Formula, Space group, System, Method, Remark, Result
ordered In0.875Al0.125Sb, F-43m, electrons in the conduction band, r2SCAN+SOC, "The undoped crystal's own electrons and holes change the coefficient by 10 μV/K or more up to 10¹⁸ per cm³ at 600 K and up to 10¹⁸ at 900 K, and the second set's often at heavier doping and lower temperature too. Those values hang on the gap, and on giving electrons and holes the same relaxation time. r2SCAN usually makes a gap too narrow. HSE06 gives these bands a gap of 0.38 eV", maximum PF/τ at 300 K with a Seebeck coefficient of at least 100 μV/K in magnitude 0.43 ×10¹⁰ W/(m K² s)
Mg2ZrSnO6, R3, electrons in the conduction band, HSE06+SOC, -, peak relaxation-time-normalized power factor at 300 K 11 ×10¹⁰ W/(m K² s); peak relaxation-time-normalized power factor at 600 K 30 ×10¹⁰ W/(m K² s); peak relaxation-time-normalized power factor at 900 K 44 ×10¹⁰ W/(m K² s)
titanium trisulfide (TiS3), Cmcm, valence-band holes, r2SCAN+SOC, "The undoped crystal's own electrons and holes change the coefficient by 10 μV/K or more up to 10¹⁹ per cm³ at 600 K and up to 10¹⁹ at 900 K, and the second set's often at heavier doping and lower temperature too. Those values hang on the gap, and on giving electrons and holes the same relaxation time. r2SCAN usually makes a gap too narrow. HSE06 gives these bands a gap of 1.00 eV", peak relaxation-time-normalized power factor at 300 K 6.9 ×10¹⁰ W/(m K² s); peak relaxation-time-normalized power factor at 600 K 19 ×10¹⁰ W/(m K² s); peak relaxation-time-normalized power factor at 900 K 35 ×10¹⁰ W/(m K² s)
Cs2PdF6, Fm-3m, valence-band holes, r2SCAN+SOC, "The holes are so heavy that they may hop rather than move in bands, which the calculation assumes", peak relaxation-time-normalized power factor at 300 K 1.3 ×10¹⁰ W/(m K² s); peak relaxation-time-normalized power factor at 600 K 2.6 ×10¹⁰ W/(m K² s); peak relaxation-time-normalized power factor at 900 K 3.3 ×10¹⁰ W/(m K² s)
SrBi2O6, P-31m, valence-band holes, r2SCAN+SOC, "The holes are so heavy that they may hop rather than move in bands, which the calculation assumes", peak relaxation-time-normalized power factor at 300 K 16 ×10¹⁰ W/(m K² s); peak relaxation-time-normalized power factor at 600 K 20 ×10¹⁰ W/(m K² s); peak relaxation-time-normalized power factor at 900 K 21 ×10¹⁰ W/(m K² s)
Ba5P2O2, Ima2, electrons in the conduction band, HSE06+SOC, -, maximum PF/τ at 300 K with a Seebeck coefficient of at least 100 μV/K in magnitude 2.3 ×10¹⁰ W/(m K² s); maximum PF/τ at 600 K with a Seebeck coefficient of at least 100 μV/K in magnitude 12 ×10¹⁰ W/(m K² s)
LiGaSi2O6 clinopyroxene, C2/c, valence-band holes, r2SCAN+SOC, -, peak relaxation-time-normalized power factor at 300 K 13 ×10¹⁰ W/(m K² s); peak relaxation-time-normalized power factor at 600 K 22 ×10¹⁰ W/(m K² s); peak relaxation-time-normalized power factor at 900 K 25 ×10¹⁰ W/(m K² s)
trigonal magnesium bismuthide, -, valence-band holes, HSE06+SOC, -, peak relaxation-time-normalized power factor at 300 K 2.3 ×10¹⁰ W/(m K² s); peak relaxation-time-normalized power factor at 600 K 8.2 ×10¹⁰ W/(m K² s); peak relaxation-time-normalized power factor at 900 K 15 ×10¹⁰ W/(m K² s)
BaHgS2, Pmc21, electrons in the conduction band, HSE06+SOC, -, peak relaxation-time-normalized power factor at 300 K 2.7 ×10¹⁰ W/(m K² s); peak relaxation-time-normalized power factor at 600 K 6.8 ×10¹⁰ W/(m K² s); peak relaxation-time-normalized power factor at 900 K 11 ×10¹⁰ W/(m K² s)
Bi3InSn2Se8, C2/m, electrons in the conduction band, HSE06+SOC, -, peak relaxation-time-normalized power factor at 300 K 3.2 ×10¹⁰ W/(m K² s); peak relaxation-time-normalized power factor at 600 K 5.2 ×10¹⁰ W/(m K² s); peak relaxation-time-normalized power factor at 900 K 6.4 ×10¹⁰ W/(m K² s)
ordered Mg0.5Zn0.5S, Pmn21, valence-band holes, HSE06+SOC, -, peak relaxation-time-normalized power factor at 300 K 12 ×10¹⁰ W/(m K² s); peak relaxation-time-normalized power factor at 600 K 34 ×10¹⁰ W/(m K² s); peak relaxation-time-normalized power factor at 900 K 54 ×10¹⁰ W/(m K² s)
half-Heusler HoNiBi, -, valence-band holes, DFT-HSE06, -, peak relaxation-time-normalized power factor at 300 K 8.2 ×10¹⁰ W/(m K² s); peak relaxation-time-normalized power factor at 600 K 21 ×10¹⁰ W/(m K² s); peak relaxation-time-normalized power factor at 900 K 36 ×10¹⁰ W/(m K² s)
selenium disulfide (SeS2), C2, valence-band holes, r2SCAN+SOC, -, peak relaxation-time-normalized power factor at 300 K 12 ×10¹⁰ W/(m K² s); peak relaxation-time-normalized power factor at 600 K 33 ×10¹⁰ W/(m K² s); peak relaxation-time-normalized power factor at 900 K 53 ×10¹⁰ W/(m K² s)
BiRuTe, P21/c, electrons, HSE06+SOC, -, maximum PF/τ at 300 K with a Seebeck coefficient of at least 100 μV/K in magnitude 11 ×10¹⁰ W/(m K² s)
BaPdS2, Cmcm, electrons in the conduction band, r2SCAN+SOC, "The undoped crystal's own electrons and holes change the coefficient by 10 μV/K or more up to 10¹⁹ per cm³ at 600 K and up to 10²⁰ at 900 K, and the second set's often at heavier doping and lower temperature too. Those values hang on the gap, and on giving electrons and holes the same relaxation time. r2SCAN usually makes a gap too narrow. HSE06 gives these bands a gap of 1.19 eV", peak relaxation-time-normalized power factor at 300 K 19 ×10¹⁰ W/(m K² s); peak relaxation-time-normalized power factor at 600 K 42 ×10¹⁰ W/(m K² s); peak relaxation-time-normalized power factor at 900 K 59 ×10¹⁰ W/(m K² s)
BaCa2BiAs, P4mm, electrons, r2SCAN+SOC, -, maximum PF/τ at 300 K with a Seebeck coefficient of at least 100 μV/K in magnitude 4.6 ×10¹⁰ W/(m K² s); maximum PF/τ at 600 K with a Seebeck coefficient of at least 100 μV/K in magnitude 23 ×10¹⁰ W/(m K² s)